La–Hf pair (neutral atoms, isolated), lowest electronic state obtained, classical binary collision, repulsive part of the potential only, energy in the centre-of-mass frame; scalar-relativistic MP2 (remark: not checked against measurements; far from CCSD(T), as second order isn't enough); transport cross-section σ_tr at E = 100 eV: 5.62 Å²; transport cross-section σ_tr at E = 300 eV: 3.67 Å²; transport cross-section σ_tr at E = 1000 eV: 2.12 Å²
C–Lu pair (neutral atoms, isolated), lowest electronic state obtained, classical binary collision, repulsive part of the potential only, energy in the centre-of-mass frame; scalar-relativistic PBE0 (remark: not checked against measurements); transport cross-section σ_tr at E = 100 eV: 2.53 Å²; transport cross-section σ_tr at E = 300 eV: 1.54 Å²; transport cross-section σ_tr at E = 1000 eV: 0.767 Å²; transport cross-section σ_tr at E = 3000 eV: 0.359 Å²
Zn–Cs pair (neutral atoms, isolated), lowest electronic state obtained, classical binary collision, repulsive part of the potential only, energy in the centre-of-mass frame; scalar-relativistic PBE0 (remark: not checked against measurements); transport cross-section σ_tr at E = 100 eV: 4.69 Å²; transport cross-section σ_tr at E = 300 eV: 2.91 Å²; transport cross-section σ_tr at E = 1000 eV: 1.63 Å²; transport cross-section σ_tr at E = 3000 eV: 0.859 Å²
Mg–S pair (neutral atoms, isolated), lowest electronic state obtained, classical binary collision, repulsive part of the potential only, energy in the centre-of-mass frame; scalar-relativistic Hartree-Fock (remark: not checked against measurements); transport cross-section σ_tr at E = 100 eV: 2.72 Å²; transport cross-section σ_tr at E = 300 eV: 1.44 Å²; transport cross-section σ_tr at E = 1000 eV: 0.667 Å²; transport cross-section σ_tr at E = 3000 eV: 0.264 Å²
Cu–Mo pair (neutral atoms, isolated), lowest electronic state obtained, classical binary collision, repulsive part of the potential only, energy in the centre-of-mass frame; scalar-relativistic CCSD(T) (remark: not checked against measurements; less sure, as one determinant describes the pair poorly); transport cross-section σ_tr at E = 100 eV: 3.91 Å²; transport cross-section σ_tr at E = 300 eV: 2.45 Å²; transport cross-section σ_tr at E = 1000 eV: 1.38 Å²; transport cross-section σ_tr at E = 3000 eV: 0.750 Å²
Al–Mn pair (neutral atoms, isolated), lowest electronic state obtained, classical binary collision, repulsive part of the potential only, energy in the centre-of-mass frame; scalar-relativistic PBE0 (remark: not checked against measurements); transport cross-section σ_tr at E = 100 eV: 2.97 Å²; transport cross-section σ_tr at E = 300 eV: 1.73 Å²; transport cross-section σ_tr at E = 1000 eV: 0.789 Å²; transport cross-section σ_tr at E = 3000 eV: 0.359 Å²
Tc–Sb pair (neutral atoms, isolated), lowest electronic state obtained, classical binary collision, repulsive part of the potential only, energy in the centre-of-mass frame; scalar-relativistic r²SCAN (remark: not checked against measurements); transport cross-section σ_tr at E = 100 eV: 5.40 Å²; transport cross-section σ_tr at E = 300 eV: 3.43 Å²; transport cross-section σ_tr at E = 1000 eV: 1.90 Å²; transport cross-section σ_tr at E = 3000 eV: 1.04 Å²
Zr–Pt pair (neutral atoms, isolated), lowest electronic state obtained, classical binary collision, repulsive part of the potential only, energy in the centre-of-mass frame; scalar-relativistic r²SCAN (remark: not checked against measurements); transport cross-section σ_tr at E = 100 eV: 4.92 Å²; transport cross-section σ_tr at E = 300 eV: 3.32 Å²; transport cross-section σ_tr at E = 1000 eV: 1.97 Å²; transport cross-section σ_tr at E = 3000 eV: 1.09 Å²